Relaxed structures from a DFT study of interstitial W at the perfect screw dislocation in Si (Fd-3m)

They can include metastable forms and reference structures, such as a clean host or a free molecule. Learned potentials proposed many of the starting structures, and made any amorphous part.

The defect in the dipole's cell (Si576W, charge +1, net moment 1 μB), relaxed in r2SCAN:
577
Lattice="20.3435 -18.8596 1.9249 19.8426 18.8596 -1.9245 0 0 15.3992" pbc="T T T"
Si 28.89 9.814 -0.951
Si 13.283 8.964 -0.69
Si 26.655 9.074 -0.73
Si 13.279 6.609 -0.625
Si 15.504 9.767 -0.551
Si 24.411 13.009 -0.574
Si 17.763 5.874 -0.459
Si 24.438 5.926 -0.527
Si 19.973 9.038 -0.493
Si 22.194 9.844 -0.534
Si 15.504 12.124 -0.519
Si 22.188 12.202 -0.485
Si 17.719 12.935 -0.458
Si 19.981 6.681 -0.448
Si 17.791 3.521 -0.318
Si 17.699 15.295 -0.343
Si 19.911 16.105 -0.299
Si 19.845 18.456 -0.056
Si 13.57 -0.452 0.049
Si 32.221 0.318 -0.013
Si 15.734 0.363 -0.028
Si 39.051 0.402 0.003
Si 5.595 0.441 0.08
W 34.578 1.145 0.146
Si 28.799 0.538 0.284
Si 24.649 -3.503 0.395
Si 13.504 -2.811 0.36
Si 5.486 2.786 0.357
Si 34.474 3.557 0.404
Si 26.872 -2.694 0.54
Si 11.318 -3.7 0.644
Si 32.24 2.629 0.644
Si 7.718 3.509 0.607
Si 11.305 -6.019 0.718
Si 7.71 5.884 0.702
Si 29.142 -6.673 0.838
Si 30.013 6.668 0.857
Si 30.02 9.028 0.926
Si 9.055 -6.686 1.046
Si 9.925 6.651 1.05
Si 9.924 9.015 0.97
Si 31.354 -5.902 1.181
Si 27.76 6.006 1.178
Si 12.16 9.759 1.19
Si 25.545 9.85 1.242
Si 31.348 -3.526 1.283
Si 12.203 2.678 1.35
Si 27.747 3.687 1.259
Si 14.409 5.844 1.346
Si 25.544 12.214 1.301
Si 6.762 -2.665 1.378
Si 16.632 6.643 1.441
Si 23.323 6.707 1.408
Si 16.626 8.999 1.39
Si 23.318 9.064 1.374
Si 18.844 9.807 1.428
Si 14.376 12.907 1.391
Si 4.544 -3.488 1.498
Si 33.578 -2.808 1.534
Si 25.564 2.794 1.536
Si 14.425 3.486 1.493
Si 21.104 5.901 1.483
Si 18.836 12.165 1.466
Si 21.055 12.967 1.462
Si 10.285 -0.549 1.603
Si 18.916 2.735 1.64
Si 21.127 3.546 1.618
Si 21.027 15.321 1.599
Si 25.509 0.435 1.839
Si 33.332 -0.479 1.861
Si 23.342 -0.382 1.917
Si 2.193 0.418 1.902
Si 12.404 0.354 1.883
Si 18.989 0.385 1.905
Si 16.782 -0.431 1.955
Si 6.675 -0.34 2.026
Si 35.75 0.334 2.024
Si 19.165 -16.114 2.187
Si 21.376 -15.302 2.202
Si 21.28 -3.539 2.208
Si 16.832 -2.784 2.186
Si 21.35 -12.947 2.33
Si 19.09 -6.698 2.337
Si 21.309 -5.893 2.348
Si 14.62 -3.588 2.29
Si 23.492 -2.724 2.255
Si 35.619 2.726 2.304
Si 4.363 3.576 2.284
Si 14.661 -12.956 2.434
Si 16.906 -12.213 2.363
Si 23.569 -12.146 2.406
Si 16.876 -9.853 2.421
Si 23.567 -9.788 2.439
Si 19.101 -9.055 2.378
Si 14.632 -5.943 2.419
Si 25.791 -6.626 2.514
Si 10.153 -2.772 2.511
Si 12.41 -9.086 2.622
Si 25.787 -8.982 2.577
Si 12.416 -6.738 2.63
Si 28.043 -3.495 2.585
Si 31.135 3.501 2.646
Si 28.029 -5.863 2.703
Si 8.813 2.868 2.654
Si 31.146 5.861 2.716
Si 28.808 0.555 2.81
Si 8.709 0.562 2.93
Si 28.891 9.829 2.905
Si 7.934 -5.867 3.037
Si 11.058 5.849 3.043
Si 32.504 -6.749 3.105
Si 28.887 2.86 3.104
Si 26.66 9.075 3.148
Si 7.946 -3.498 3.154
Si 30.251 -2.768 3.232
Si 11.061 3.482 3.183
Si 13.283 6.633 3.23
Si 26.658 6.719 3.163
Si 13.277 8.995 3.165
Si 24.437 5.932 3.331
Si 15.503 9.777 3.298
Si 22.191 9.836 3.313
Si 15.495 12.134 3.329
Si 24.408 12.998 3.264
Si 17.757 5.867 3.388
Si 19.976 6.675 3.396
Si 19.971 9.031 3.35
Si 22.187 12.194 3.36
Si 17.716 12.931 3.403
Si 34.703 -3.596 3.453
Si 36.924 -2.824 3.537
Si 3.393 -2.719 3.479
Si 15.564 2.697 3.475
Si 17.781 3.511 3.527
Si 24.453 3.577 3.459
Si 17.697 15.286 3.536
Si 22.244 2.766 3.565
Si 19.905 16.105 3.559
Si 26.771 -0.343 3.714
Si 3.239 -0.379 3.817
Si 15.606 0.355 3.83
Si 22.294 0.416 3.83
Si 39.099 0.394 3.831
Si 19.835 18.455 3.831
Si 13.381 -0.459 3.931
Si 36.912 -0.482 3.853
Si 20.103 -0.403 3.858
Si 5.405 0.436 3.897
Si 32.487 0.379 3.92
Si 22.497 -16.093 4.099
Si 18.011 -15.343 4.126
Si 17.953 -3.569 4.125
Si 20.164 -2.754 4.104
Si 24.636 -3.488 4.242
Si 13.49 -2.803 4.208
Si 30.374 -0.549 4.157
Si 5.473 2.795 4.208
Si 18.003 -12.987 4.277
Si 24.688 -12.931 4.333
Si 20.227 -12.18 4.264
Si 20.22 -9.822 4.307
Si 22.443 -9.018 4.349
Si 15.756 -6.723 4.332
Si 22.438 -6.658 4.298
Si 17.975 -5.923 4.256
Si 34.475 3.503 4.27
Si 13.533 -12.238 4.439
Si 15.759 -9.081 4.364
Si 24.661 -5.851 4.394
Si 26.856 -2.668 4.362
Si 26.911 -12.15 4.505
Si 13.54 -9.881 4.497
Si 26.911 -9.795 4.518
Si 11.258 -3.524 4.458
Si 32.271 2.692 4.469
Si 7.658 3.685 4.494
Si 11.265 -5.899 4.555
Si 7.67 6.004 4.568
Si 29.147 -6.687 4.693
Si 30.013 6.66 4.706
Si 29.14 -9.045 4.765
Si 9.929 9.024 4.822
Si 30.017 9.022 4.773
Si 9.05 -6.667 4.904
Si 9.922 6.666 4.895
Si 31.399 -6.025 5.019
Si 27.798 5.886 5.04
Si 31.41 -3.706 5.096
Si 27.799 3.512 5.144
Si 12.159 9.771 5.068
Si 25.529 9.874 5.091
Si 6.772 -2.697 5.197
Si 12.214 2.648 5.227
Si 14.409 5.831 5.194
Si 16.626 8.997 5.237
Si 23.312 9.066 5.225
Si 25.53 12.227 5.155
Si 4.551 -3.504 5.334
Si 14.434 3.468 5.347
Si 21.096 5.906 5.332
Si 16.631 6.638 5.29
Si 23.313 6.709 5.259
Si 18.85 9.796 5.277
Si 18.847 12.151 5.313
Si 14.382 12.907 5.254
Si 21.064 12.967 5.309
Si 33.594 -2.817 5.388
Si 25.571 2.785 5.388
Si 21.042 15.325 5.445
Si 8.689 0.531 5.451
Si 18.907 2.735 5.485
Si 21.117 3.551 5.465
Si 33.657 -0.463 5.728
Si 6.57 -0.373 5.73
Si 18.97 0.384 5.73
Si 25.685 0.441 5.658
Si 16.78 -0.434 5.758
Si 23.461 -0.375 5.759
Si 2.198 0.416 5.802
Si 35.812 0.37 5.785
Si 12.301 0.323 5.877
Si 19.15 -16.118 6.018
Si 21.37 -15.313 6.04
Si 16.826 -2.785 6.026
Si 14.615 -3.593 6.134
Si 21.289 -3.53 6.063
Si 23.505 -2.716 6.114
Si 35.672 2.712 6.099
Si 4.356 3.574 6.136
Si 21.352 -12.958 6.177
Si 16.88 -12.21 6.226
Si 19.1 -9.049 6.232
Si 19.093 -6.693 6.191
Si 21.314 -5.887 6.2
Si 14.655 -13.003 6.329
Si 23.572 -12.155 6.255
Si 16.878 -9.852 6.276
Si 23.565 -9.799 6.288
Si 14.631 -5.947 6.26
Si 12.405 -9.088 6.445
Si 25.792 -9.016 6.42
Si 12.408 -6.73 6.431
Si 25.785 -6.654 6.357
Si 28.006 -3.504 6.406
Si 8.822 2.754 6.36
Si 28.01 -5.87 6.545
Si 10.163 -2.882 6.504
Si 31.106 3.497 6.489
Si 31.13 5.863 6.573
Si 30.352 -0.58 6.675
Si 10.266 -0.577 6.781
Si 28.888 9.818 6.752
Si 7.917 -5.862 6.896
Si 30.254 -2.889 6.935
Si 11.042 5.845 6.886
Si 32.504 -6.735 7.003
Si 7.915 -3.497 7.033
Si 11.03 3.477 7.005
Si 26.65 6.728 6.965
Si 13.284 8.962 7.01
Si 26.654 9.076 6.97
Si 28.899 2.762 7.091
Si 13.279 6.607 7.075
Si 15.504 9.767 7.148
Si 24.411 13.009 7.126
Si 17.763 5.874 7.24
Si 24.436 5.927 7.173
Si 19.974 9.035 7.206
Si 22.194 9.843 7.166
Si 15.504 12.124 7.18
Si 22.189 12.201 7.215
Si 17.726 12.916 7.245
Si 34.708 -3.599 7.309
Si 3.416 -2.722 7.321
Si 15.581 2.705 7.334
Si 24.447 3.572 7.306
Si 19.982 6.68 7.251
Si 36.917 -2.789 7.403
Si 22.236 2.766 7.406
Si 17.792 3.52 7.381
Si 17.713 15.267 7.362
Si 19.916 16.099 7.403
Si 32.384 0.322 7.595
Si 22.288 0.413 7.635
Si 19.856 18.45 7.649
Si 13.57 -0.452 7.749
Si 3.372 -0.379 7.676
Si 20.082 -0.403 7.685
Si 26.656 -0.374 7.705
Si 36.88 -0.438 7.678
Si 15.735 0.363 7.671
Si 39.065 0.389 7.708
Si 5.596 0.441 7.778
Si 22.485 -16.091 7.955
Si 18.038 -15.334 7.982
Si 17.943 -3.563 7.973
Si 20.155 -2.753 7.95
Si 28.77 0.537 7.985
Si 18.014 -12.98 8.122
Si 20.233 -12.177 8.11
Si 22.438 -6.663 8.148
Si 17.967 -5.919 8.105
Si 24.643 -3.506 8.096
Si 13.504 -2.811 8.059
Si 5.487 2.785 8.053
Si 34.519 3.478 8.081
Si 24.689 -12.93 8.192
Si 20.224 -9.822 8.154
Si 15.752 -9.078 8.215
Si 22.445 -9.019 8.197
Si 15.747 -6.722 8.183
Si 24.661 -5.863 8.241
Si 26.864 -2.697 8.238
Si 32.305 2.647 8.245
Si 13.518 -12.218 8.292
Si 11.319 -3.701 8.343
Si 7.719 3.509 8.305
Si 26.905 -12.13 8.403
Si 13.522 -9.856 8.351
Si 26.908 -9.779 8.395
Si 11.306 -6.02 8.418
Si 7.711 5.883 8.401
Si 29.144 -6.673 8.537
Si 29.144 -9.037 8.617
Si 30.011 6.675 8.563
Si 30.021 9.033 8.63
Si 9.054 -6.684 8.747
Si 9.925 6.651 8.749
Si 9.925 9.015 8.67
Si 31.362 -5.912 8.881
Si 27.759 6.009 8.878
Si 12.161 9.756 8.891
Si 25.545 9.85 8.943
Si 31.356 -3.54 8.972
Si 12.203 2.677 9.05
Si 27.745 3.691 8.96
Si 14.409 5.843 9.047
Si 25.544 12.214 9.002
Si 6.762 -2.666 9.078
Si 16.632 6.641 9.14
Si 23.323 6.707 9.109
Si 16.626 8.997 9.089
Si 23.318 9.064 9.075
Si 18.847 9.8 9.13
Si 14.38 12.903 9.095
Si 4.544 -3.488 9.199
Si 33.584 -2.807 9.238
Si 25.563 2.794 9.237
Si 14.425 3.485 9.193
Si 21.104 5.901 9.184
Si 18.84 12.155 9.169
Si 21.056 12.965 9.163
Si 10.284 -0.549 9.302
Si 18.916 2.735 9.341
Si 21.127 3.546 9.32
Si 21.028 15.319 9.303
Si 33.475 -0.464 9.537
Si 25.498 0.435 9.542
Si 23.334 -0.382 9.619
Si 2.202 0.416 9.604
Si 12.404 0.353 9.583
Si 18.989 0.385 9.605
Si 35.689 0.369 9.588
Si 16.782 -0.431 9.655
Si 6.674 -0.34 9.727
Si 19.159 -16.12 9.876
Si 21.37 -15.303 9.897
Si 21.279 -3.539 9.909
Si 16.832 -2.784 9.886
Si 35.659 2.713 9.949
Si 21.35 -12.949 10.029
Si 19.089 -6.699 10.037
Si 21.308 -5.893 10.048
Si 14.62 -3.587 9.99
Si 23.489 -2.723 9.955
Si 4.367 3.576 9.98
Si 16.881 -12.216 10.07
Si 23.568 -12.146 10.105
Si 16.876 -9.858 10.122
Si 23.567 -9.789 10.138
Si 19.098 -9.055 10.079
Si 14.632 -5.942 10.119
Si 14.657 -13.019 10.159
Si 25.791 -6.628 10.213
Si 10.153 -2.773 10.21
Si 12.411 -9.084 10.324
Si 25.787 -8.983 10.276
Si 12.416 -6.737 10.331
Si 28.039 -3.498 10.28
Si 31.155 3.479 10.293
Si 28.029 -5.865 10.401
Si 8.812 2.867 10.353
Si 31.154 5.845 10.408
Si 28.796 0.568 10.489
Si 8.709 0.562 10.631
Si 28.892 9.827 10.609
Si 7.934 -5.867 10.739
Si 11.058 5.848 10.743
Si 32.509 -6.753 10.807
Si 28.904 2.869 10.796
Si 26.661 9.076 10.849
Si 7.946 -3.498 10.855
Si 30.254 -2.785 10.911
Si 11.06 3.482 10.882
Si 13.283 6.632 10.931
Si 26.659 6.719 10.863
Si 13.277 8.994 10.866
Si 24.438 5.932 11.032
Si 15.504 9.773 10.998
Si 22.192 9.836 11.014
Si 15.498 12.128 11.029
Si 24.408 12.998 10.965
Si 17.757 5.866 11.088
Si 19.977 6.674 11.098
Si 19.971 9.03 11.054
Si 22.187 12.193 11.061
Si 17.716 12.931 11.101
Si 34.712 -3.6 11.152
Si 36.932 -2.826 11.223
Si 3.394 -2.72 11.181
Si 15.564 2.697 11.175
Si 17.78 3.511 11.227
Si 24.456 3.577 11.162
Si 17.693 15.287 11.227
Si 22.246 2.767 11.267
Si 19.902 16.105 11.261
Si 36.901 -0.481 11.401
Si 26.772 -0.342 11.412
Si 3.24 -0.379 11.52
Si 15.606 0.355 11.53
Si 22.292 0.417 11.533
Si 39.09 0.386 11.532
Si 19.828 18.454 11.53
Si 13.38 -0.459 11.631
Si 20.102 -0.402 11.56
Si 5.406 0.436 11.599
Si 32.516 0.358 11.606
Si 22.502 -16.093 11.792
Si 18.034 -15.34 11.834
Si 17.952 -3.568 11.826
Si 20.164 -2.754 11.805
Si 30.382 -0.557 11.779
Si 24.638 -3.487 11.941
Si 13.49 -2.803 11.908
Si 5.473 2.795 11.908
Si 34.514 3.491 11.931
Si 18.011 -12.985 11.97
Si 24.691 -12.929 12.032
Si 20.231 -12.177 11.963
Si 20.223 -9.82 12.005
Si 22.446 -9.015 12.048
Si 15.756 -6.724 12.031
Si 22.44 -6.657 11.997
Si 17.974 -5.923 11.956
Si 13.537 -12.237 12.129
Si 15.758 -9.081 12.062
Si 24.663 -5.849 12.093
Si 26.859 -2.666 12.06
Si 32.303 2.677 12.131
Si 26.913 -12.147 12.204
Si 13.539 -9.884 12.199
Si 26.914 -9.792 12.217
Si 11.257 -3.523 12.158
Si 7.657 3.685 12.193
Si 11.264 -5.897 12.254
Si 7.67 6.004 12.267
Si 29.152 -6.68 12.391
Si 30.021 6.643 12.401
Si 29.144 -9.04 12.465
Si 9.929 9.024 12.521
Si 30.021 9.01 12.473
Si 9.051 -6.668 12.606
Si 9.922 6.666 12.594
Si 31.407 -6.014 12.716
Si 27.801 5.887 12.74
Si 31.425 -3.69 12.788
Si 27.814 3.514 12.841
Si 12.158 9.774 12.767
Si 25.53 9.873 12.791
Si 6.772 -2.697 12.899
Si 12.213 2.648 12.927
Si 14.408 5.83 12.894
Si 16.627 8.996 12.938
Si 23.312 9.066 12.926
Si 25.53 12.226 12.855
Si 4.551 -3.505 13.036
Si 14.433 3.468 13.047
Si 21.096 5.906 13.033
Si 16.631 6.637 12.99
Si 23.314 6.709 12.96
Si 18.849 9.8 12.978
Si 18.844 12.157 13.014
Si 14.382 12.898 12.953
Si 21.063 12.969 13.009
Si 33.622 -2.809 13.101
Si 25.583 2.785 13.088
Si 21.04 15.326 13.145
Si 8.689 0.532 13.152
Si 18.907 2.736 13.186
Si 21.118 3.551 13.166
Si 33.701 -0.452 13.436
Si 6.571 -0.373 13.432
Si 18.969 0.384 13.431
Si 25.693 0.441 13.358
Si 35.902 0.37 13.37
Si 16.779 -0.434 13.458
Si 23.466 -0.373 13.46
Si 2.193 0.415 13.505
Si 12.301 0.323 13.577
Si 19.179 -16.122 13.713
Si 21.389 -15.313 13.738
Si 16.825 -2.784 13.726
Si 35.748 2.68 13.713
Si 14.615 -3.593 13.834
Si 21.291 -3.529 13.762
Si 23.508 -2.715 13.814
Si 4.358 3.574 13.839
Si 21.36 -12.956 13.874
Si 16.888 -12.209 13.918
Si 19.102 -9.048 13.93
Si 19.095 -6.692 13.89
Si 21.315 -5.885 13.9
Si 14.666 -13.011 14.012
Si 23.578 -12.152 13.954
Si 16.88 -9.852 13.973
Si 23.568 -9.796 13.987
Si 14.631 -5.947 13.959
Si 12.404 -9.083 14.14
Si 25.796 -9.013 14.119
Si 12.407 -6.727 14.13
Si 25.789 -6.65 14.056
Si 28.013 -3.498 14.104
Si 8.821 2.755 14.06
Si 28.015 -5.866 14.244
Si 10.163 -2.882 14.204
Si 31.143 3.461 14.187
Si 30.313 -0.578 14.254
Si 31.138 5.838 14.271
Si 10.266 -0.577 14.481
Si 7.917 -5.862 14.596
Si 30.265 -2.879 14.627
Si 11.041 5.845 14.585
Si 32.5 -6.73 14.704
Si 7.916 -3.497 14.734
Si 11.029 3.477 14.704
Si 26.652 6.726 14.664
Si 28.915 2.764 14.794
Si 34.705 -3.614 15.018
Si 3.414 -2.721 15.022
Si 15.58 2.705 15.034
Si 24.451 3.572 15.003
Si 36.897 -2.783 15.081
Si 22.239 2.766 15.105
Si 36.866 -0.435 15.348
Si 22.291 0.413 15.335
Si 3.37 -0.377 15.377
Si 20.083 -0.403 15.385
Si 26.677 -0.371 15.402
Si 20.156 -2.753 15.649
Si 22.489 -16.092 15.658
Si 18.084 -15.334 15.68
Si 17.944 -3.563 15.672
Si 18.026 -12.981 15.811
Si 20.242 -12.174 15.806
Si 22.441 -6.66 15.847
Si 17.967 -5.919 15.804
Si 24.69 -12.93 15.892
Si 20.228 -9.819 15.852
Si 15.753 -9.079 15.911
Si 22.449 -9.016 15.896
Si 15.747 -6.721 15.882
Si 24.664 -5.861 15.941
Si 13.511 -12.213 15.956
Si 13.521 -9.85 16.044
Si 26.905 -12.129 16.103
Si 26.908 -9.779 16.095
Si 29.143 -9.037 16.316
